Y2HfP3 (I4/mmm) / r2SCAN meta-GGA / mass density: 5.939 g/cc / average nearest-neighbor distance: 2.697 Å / average distance from Hf to its 6 nearest neighbors: 2.721 Å
FeB (Cmcm), +2.4% biaxial strain in the (001) plane, other dimensions held / HSE06 hybrid DFT / theoretical bandgap: 0.00 eV [measured: unstrained FeB (Pnma): band gap = 0 eV (a metal, no gap)]
LiSr2CuO4 (P4/mmm) / HSE03+SOC / elastic tensor component C13: 37.53 GPa / elastic tensor component C33: 189.1 GPa / elastic tensor component C44: 47.08 GPa / Hill-averaged Poisson ratio: 0.274 / longitudinal wave velocity of the polycrystalline aggregate: 5.913 km/s / polycrystalline shear wave velocity: 3.301 km/s
GaAl2N3 (P4/nmm), at 20 GPa / r2SCAN meta-GGA / lattice constant a: 2.837 Å / c-axis lattice parameter: 12.06 Å / mass density: 5.672 g/cc / average nearest-neighbor distance: 1.973 Å / d_min(N–first shell): 1.954 Å / longest N–X distance (X = first-shell neighbor): 2.112 Å